{"compound": "NaCd2InSe4", "space_group": "I-42m", "method": "PET-OMAD-S+D3(BJ) (machine-learned potential)", "bulk modulus [GPa]": 45}
{"compound": "Au3Zn", "space_group": "Immm", "method": "r²SCAN", "density [g/cm³]": 16.27, "mean distance to the nearest neighbour [Å]": 2.700, "lattice constant a [Å]": 3.583, "lattice constant b [Å]": 4.283, "lattice constant c [Å]": 8.728, "mean distance from the Zn site to its 8 nearest neighbours [Å]": 2.731}
{"compound": "NbCo2", "space_group": "P63/mmc", "system": "-4.5% biaxial strain in the (10-10) plane, other dimensions held", "method": "r²SCAN", "density of states within about 0.4 eV of the Fermi level [states/eV per atom]": 1.230, "spin polarisation near the Fermi level [%]": -10.98, "largest spin moment on one atom [μB]": 1.563}
{"compound": "In2VF6", "space_group": "C2/m", "system": "spins alternating (110) planes", "method": "HSE", "computed band gap [eV]": 0.54}
{"compound": "MnFePtNi", "space_group": "Imm2", "method": "r²SCAN", "remark": "doubtful: it relaxed to a cell whose proportions differ from the given one's by over 8%", "bulk modulus [GPa]": 172}
{"compound": "BP", "space_group": "P63/mmc", "method": "rev-vdW-DF2", "computed band gap [eV]": 0.61, "lab value": "BP (F-43m): band gap = 2.1 eV (indirect)"}
{"compound": "PtFe15", "space_group": "Pm-3m", "method": "MACE-MPA-0 (machine-learned potential)", "energy of formation [eV per atom]": -0.01}
{"compound": "Rb2AgCrI6", "space_group": "P-3m1", "system": "spins ferromagnetic", "method": "r²SCAN", "net moment [μB per atom]": 0.30}
{"compound": "ScPtAu2", "space_group": "P4/mmm", "method": "SevenNet-0 (machine-learned potential)", "bulk modulus [GPa]": 143}
{"compound": "HfAlS2", "space_group": "R-3m", "method": "MACE-MPA-0 (machine-learned potential)", "energy of formation [eV per atom]": -0.96}
{"compound": "YCoZn4", "space_group": "F-43m", "method": "MACE-MPA-0 (machine-learned potential)", "longitudinal speed of sound in a polycrystal [km/s]": 4.779, "transverse speed of sound in a polycrystal [km/s]": 2.558, "elastic Debye temperature [K]": 341.6}
{"compound": "C4H8N10O8", "space_group": "P-1", "system": "+1.6% biaxial strain in the (010) plane", "method": "ωB97X", "computed band gap [eV]": 8.60}
{"compound": "YPd5Al4", "space_group": "P4/mmm", "system": "-1.5% uniaxial strain along [100]", "method": "vdW-DF2", "computed band gap [eV]": 0.00}
{"compound": "SnHfBr6", "space_group": "C2/m", "method": "vdW-DF", "volume [Å³ per atom]": 36.4}
{"compound": "C4Cl6", "space_group": "C2/m", "system": "at 6 GPa", "method": "rVV10", "hole mass (harmonic mean over directions) [m_e]": 1.058}
{"compound": "Ga5N2PAs2", "space_group": "R3m", "method": "PET-MAD-S 1.6 (machine-learned potential)", "lowest optical phonon at the zone centre (negative if imaginary) [cm⁻¹]": 50.32}